{"formula": "cubic BaPtSi", "sg": "P213", "xc": "PBEsol", "E_f [eV per atom]": -0.99}
{"formula": "monoclinic CaCdP2S6", "sg": "C2", "xc": "r2SCAN+rVV10", "E_f [eV per atom]": -0.87}
{"formula": "orthorhombic Mo6Cu3Zn2Al13", "sg": "Pmmm", "xc": "r2SCAN", "E_f [eV per atom]": -0.25}
{"formula": "tetragonal MgFeIr", "sg": "P4/nmm", "xc": "r2SCAN", "E_f [eV per atom]": -0.25}